{"compound": "AgNiAlF₆", "space_group": "P3̄1c", "system": "at 600 K", "method": "r²SCAN+U", "median speed (heat carriers along the best direction) [km/s]": 1.6, "median lifetime (heat carriers along the best direction) [ps]": 1.4}
{"compound": "Ba₂SrIn₂As₄", "space_group": "C2/m", "system": "hole carriers", "method": "r²SCAN + spin-orbit coupling", "remark": "The undoped crystal's own electrons and holes change the coefficient by 10 μV/K or more up to 10¹⁸ per cm³ at 600 K and up to 10¹⁹ at 900 K, and the second set's often at heavier doping and lower temperature too. Those values, of which some even have their sign reversed, hang on the gap, and on giving electrons and holes the same relaxation time. r2SCAN usually makes a gap too narrow. HSE06 gives these bands a gap of 0.73 eV", "highest power factor over relaxation time (with a coefficient of at least 100 microvolt per K, 300 K) [×10¹⁰ W/(m K² s)]": 6.9}
{"compound": "La₃AgSnS₇", "space_group": "P6₃", "method": "r2SCAN", "static dielectric constant": 16.5}
{"compound": "Zn₂ScSbO₆", "space_group": "R3", "system": "free carriers (electrons)", "method": "r²SCAN + spin-orbit coupling", "Seebeck coefficient at 900 K (doping 1e+18 per cm³) [μV/K]": -501, "Seebeck coefficient at 900 K (doping 1e+19 per cm³) [μV/K]": -306, "Seebeck coefficient at 900 K (doping 1e+20 per cm³) [μV/K]": -131}
{"compound": "Li4Ba", "space_group": "P63/mmc", "method": "r2SCAN", "plasma energy (a) [eV]": 2.4, "plasma energy (c) [eV]": 3.2}
{"compound": "ZrTi3N4", "space_group": "Cmmm", "method": "r2SCAN", "mean phonon frequency (Zr) [cm-1]": 218, "mean phonon frequency (Ti) [cm-1]": 231, "mean phonon frequency (N) [cm-1]": 511}
{"compound": "CrV₂S₆", "space_group": "P2/c", "system": "at 300 K", "method": "r²SCAN+rVV10", "median speed (heat carriers along the worst direction) [km/s]": 2.0, "median lifetime (heat carriers along the worst direction) [ps]": 39}
{"compound": "Nb₃Al₂C", "space_group": "P4₁32", "system": "at 300 K", "method": "r2SCAN", "cubic forces at classical thermal displacements percent of harmonic": 11, "four phonon percent of heat carrying phonons scattering": 2, "tunnelling percent of conductivity": 1}
{"compound": "BaSr₂As₂", "space_group": "P3̄m1", "method": "r²SCAN+rVV10", "rms displacement along one axis at 298 K (Ba) [Å]": 0.126, "rms displacement along one axis at 298 K (Sr) [Å]": 0.122, "rms displacement along one axis at 298 K (As) [Å]": 0.118}
{"compound": "CsNaHfO₃", "space_group": "Cmcm", "system": "at 300 K", "method": "r2SCAN", "median speed (heat carriers along the worst direction) [km/s]": 1.5, "median lifetime (heat carriers along the worst direction) [ps]": 16}
{"compound": "CdZn2Te3", "space_group": "Cc", "system": "at 300 K", "method": "r²SCAN+rVV10", "frequency below which heat is carried in 100 nm grains (50%) [cm-1]": 39, "frequency below which heat is carried in 100 nm grains (90%) [cm-1]": 94}
{"compound": "Mg₂Rh₅GaB₂", "space_group": "P4/mbm", "method": "r2SCAN", "mean on site force constant (Mg) [N/m]": 93, "mean on site force constant (Rh) [N/m]": 208, "mean on site force constant (Ga) [N/m]": 159, "mean on site force constant (B) [N/m]": 153}